Computed values

| crystal | symmetry | system | measured | theory | remark | result |
|---|---|---|---|---|---|---|
| orthorhombic PtPdRuTi | Pmmm | - | - | PBEsol | - | Poisson's ratio (Hill) 0.274; aggregate compressional wave velocity V<sub>P</sub> 5.739 km s⁻¹; transverse acoustic velocity v<sub>T</sub> in polycrystalline form 3.201 km s⁻¹; elastic Debye temperature θ<sub>D</sub> 437.7 K |
| KAgSe | P4/nmm | +3.6% shear strain between [001] and [110] | - | HSE06 | - | average distance from each atom to its closest neighbor 2.974 angstrom; minimum first-shell distance around Se 2.799 angstrom; d<sub>max</sub> from Se to its first coordination shell 2.820 angstrom |
| tetragonal Hg<sub>4</sub>S<sub>2</sub>SeTe | I-42m | - | - | PET-MAD-S 1.6 (machine-learned potential) | - | Voigt–Reuss–Hill shear modulus 13.17 GPa; Hill-averaged Young's modulus 36.21 GPa; elastic stiffness coefficient c<sub>11</sub> 57.55 GPa; elastic stiffness coefficient c<sub>12</sub> 43.68 GPa; elastic stiffness coefficient c<sub>13</sub> 43.47 GPa; elastic stiffness coefficient c<sub>33</sub> 56.88 GPa |
| NbCu3 | Pm-3m | - | - | optB88-vdW | - | minimum optical phonon frequency ω<sub>min</sub> at the Γ point (imaginary modes negative) 95.78 1/cm |
| tetragonal TlNa<sub>2</sub>PSe<sub>4</sub> | I-42m | - | - | PBEsol | - | E<sub>form</sub> -0.56 eV/atom |
| tetragonal ZrGeO<sub>4</sub> | I-4m2 | - | - | rigid-ion Morse (force field) | doubtful: it relaxed to a cell whose proportions differ from the given one's by over 8% | Voigt–Reuss–Hill shear modulus 82.69 GPa; Hill-averaged Young's modulus 220.1 GPa; elastic stiffness coefficient c<sub>11</sub> 437.2 GPa; elastic stiffness coefficient c<sub>12</sub> 125.3 GPa; elastic stiffness coefficient c<sub>13</sub> 143.6 GPa; elastic stiffness coefficient c<sub>33</sub> 285.5 GPa |
| wurtzite ZnSe | P63mc | +0.5% uniaxial strain along [11-20] | unstrained ZnSe (wurtzite, P63mc): band gap 2.8 eV | HSE06 | - | computed minimum direct band gap 2.445 eV |
| monoclinic Co<sub>2</sub>P<sub>2</sub>SeS | P2<sub>1</sub> | - | - | r²SCAN+rVV10 | - | atomic volume 13.7 Å3/atom |
| orthorhombic SnMg<sub>2</sub>GeN<sub>4</sub> | Pmn2<sub>1</sub> | - | - | PBEsol | - | computed band gap 1.43 eV |
| trigonal In<sub>2</sub>B<sub>2</sub>NSb<sub>3</sub> | P3m1 | - | - | r²SCAN | - | minimum optical phonon frequency ω<sub>min</sub> at the Γ point (imaginary modes negative) 27.30 1/cm |
| Ruddlesden–Popper Cd<sub>2</sub>Cs<sub>3</sub>Cl<sub>7</sub> | - | - | - | PBEsol | - | elastic stiffness coefficient c<sub>33</sub> 42.12 GPa; elastic stiffness coefficient c<sub>44</sub> 6.04 GPa; Poisson's ratio (Hill) 0.321; aggregate compressional wave velocity V<sub>P</sub> 3.103 km s⁻¹; transverse acoustic velocity v<sub>T</sub> in polycrystalline form 1.593 km s⁻¹; elastic Debye temperature θ<sub>D</sub> 169.6 K |
| hexagonal Al<sub>3</sub>CdLa<sub>3</sub>Ge<sub>2</sub> | P-62m | - | - | PET-MAD-S 1.6 (machine-learned potential) | - | Voigt–Reuss–Hill shear modulus 27.00 GPa; Hill-averaged Young's modulus 71.38 GPa; elastic stiffness coefficient c<sub>11</sub> 84.13 GPa; elastic stiffness coefficient c<sub>12</sub> 53.84 GPa; elastic stiffness coefficient c<sub>13</sub> 51.84 GPa; elastic stiffness coefficient c<sub>33</sub> 126.5 GPa |